First-principles data

| Crystal | Space group | System | Method | Remark | Result | observed |
|---|---|---|---|---|---|---|
| IrPtNi2Al4 | I4mm | - | DFT-PBEsol | - | elastic modulus C33 220.1 GPa; elastic modulus C44 115.9 GPa; Poisson's ratio (Hill) 0.357; polycrystalline longitudinal sound velocity 5.306 km/s; transverse sound velocity v_t of the polycrystalline aggregate 2.505 km/s; Debye temperature derived from elastic moduli 357.5 K | - |
| Zr₂InAl | Pmmm | - | AM05 | without LO-TO splitting | maximum zone-center phonon frequency (no LO-TO splitting) 276 cm⁻¹ | - |
| MoPt₅Cu₄ (101) | P4/mmm | slab thickness = 5.4 Å | DFT-PBEsol | - | surface energy per unit area 2.19 J m⁻² | - |
| Sc₂NiAs (010) | Amm2 | slab thickness = 3.7 Å | r2SCAN+rVV10 | - | theoretical energy gap 0.00 eV | - |
| stannite Cu₂CoSnSe₄ | - | Ge(Sn) center, 1-in-4 replacement | DFT-PBEsol | doubtful | M_tot per cell 0.157 μB; largest on-site spin moment 1.840 μB | - |
| V₄Mo₃ (0001) | R3̄m | slab thickness = 12.4 Å | DFT-PBEsol | - | vacuum work function 3.92 eV | - |
| Mg₂Zn₃S₅ (100) | I4̄m2 | slab thickness = 7.7 Å | r2SCAN+D3(BJ) | - | valence band maximum below the vacuum level 6.48 eV | - |
| BaGa (112̄0) | P6₃/mmc | slab thickness = 16.8 Å | BEEF-vdW | doubtful | D(E) averaged from about 0.2 eV below to about 0.2 eV above E_F 1.107 states/eV per atom | - |
| Pt₄Ni₅ (110) | C2/m | slab thickness = 6.7 Å | DFT-PBEsol | - | surface energy per unit area 2.58 J m⁻² | - |
| CdSnWO₆ | P4₂nm | Va(O)⁰ center (4-fold site), 36-atom cell, chemical potentials of the pure elements | optPBE-vdW | - | formation energy 3.65 eV | - |
| YSc₂ZrSb₂ | I4mm | Va(Zr)⁰ center, 30-atom simulation cell | DFT-r2SCAN | - | D(E) averaged from about 0.4 eV below to about 0.4 eV above E_F 0.987 states/eV per atom | - |
| CoPd₄Al₅ (110) | P4/mmm | slab thickness = 8.5 Å | DFT-HSE06 | doubtful: it includes the strain energy of another functional's geometry | surface energy per unit area 1.41 J m⁻² | - |
| kotulskite (PdTe) | P63/mmc | Li substituting for Pd, 1 in 16 | DFT-r2SCAN | - | D(E) averaged from about 0.4 eV below to about 0.4 eV above E_F 0.498 states/eV per atom | - |
| La₂Zr₂O₇ pyrochlore | - | Fe(Zr) center, 1-in-8 replacement | DFT-PBEsol | doubtful | theoretical widest gap in the density of states around E_F 1.024 eV | - |
| Rh₃Al₄ | R3̄m | - | r2SCAN+D3(BJ)-ATM | - | volume per atom 14.5 Å3/atom | - |
| LaRu | P63/mmc | (11-20) surface, 9.7 Å film | HISS | - | vacuum work function 2.76 eV | - |
| Hg7Se3Te4 | Cm | neutral Se vacancy (site 1 of 3), 42-atom cell | DFT-HSE06 | - | theoretical gap between the highest occupied and lowest unoccupied levels 0.084 eV | - |
| Cs₂IrClBr₅ (100) | I4mm | slab thickness = 11.0 Å | DFT-PBEsol | - | vacuum work function 5.86 eV | - |
| Sn₃AsTe₂ | P1̄ | Se(Te) center, 1-in-12 replacement | DFT-PBEsol | - | ΔE_sub -0.28 eV | - |
| roquesite (CuInS₂) | - | Zr(Cu) center, 1-in-8 replacement | DFT-HSE06 | doubtful: the moment doesn't fit the electron count, so bands are partly filled on this k-mesh | theoretical widest gap in the density of states around E_F 0.866 eV; theoretical gap between the highest occupied and lowest unoccupied levels 0.000 eV; M_tot per cell 2.25 μB; largest on-site spin moment 1.051 μB | undoped CuInS2 (I-42d): band gap 1.56 eV |
| AuInSn | F-43m | (110) surface, 7.0 Å film | r2SCAN+SOC | - | vacuum work function 4.38 eV | - |
| Y3As2Bi | P-3m1 | (10-10) surface, 7.2 Å film | WC | - | CBM depth below vacuum 3.71 eV | - |
| half-Heusler LuPtSb (110) | F4̄3m | slab thickness = 9.1 Å | HISS | doubtful: it includes the strain energy of another functional's geometry | surface energy per unit area 1.36 J m⁻² | - |
| Ba₃SiO₅ | I4/mcm | Ge(O) center (next to 6 Ba), 1-in-20 replacement | PBEsol+SOC | - | M_tot per cell 2 μB; largest on-site spin moment 0.620 μB; magnitude of the largest atomic orbital magnetic moment 0.027 μB | - |
| Cr₂Fe₅ (101) | I4/mmm | slab thickness = 8.4 Å | DFT-r2SCAN | doubtful | vacuum work function 3.90 eV | - |
| Co₃Al₄ | R3̄m | - | r2SCAN-L | doubtful: it includes the strain energy of another functional's geometry | E_f -0.48 eV atom⁻¹ | - |
| AuAg₅In₂ | Pbam | Va(Au)⁰ center, 32-atom simulation cell | DFT-HSE06 | - | D(E) averaged from about 0.4 eV below to about 0.4 eV above E_F 0.257 states/eV per atom | - |
| HfTiCoIn (110) | P4mm | slab thickness = 8.4 Å | DFT-r2SCAN | doubtful | net spin moment 0.04 μB per atom | - |
| Mg₁₀Zn₃Ga₃ | P6̄2m | Va(Zn)⁰ center, 32-atom simulation cell | DFT-r2SCAN | - | D(E) averaged from about 0.4 eV below to about 0.4 eV above E_F 0.351 states/eV per atom | - |
| MgV2HfO6 | R3 | neutral Mg vacancy, 40-atom cell | r2SCAN+D3(BJ)-ATM | - | M_tot per cell 14 μB; largest on-site spin moment 1.633 μB | - |
| SnGe₅ | P3m1 | Va(Ge)⁰ center (site 2 of 10), Sn-rich environment, 48 atoms per supercell | TPSS | doubtful: it includes the strain energy of another functional's geometry | formation energy 1.96 eV | - |
| Nb₄RhPt₃ | P4/mmm | Zr(Nb) center (next to 4 Nb and 8 Pt), 1-in-16 replacement | DFT-PBEsol | doubtful | ΔE_sub -0.42 eV | - |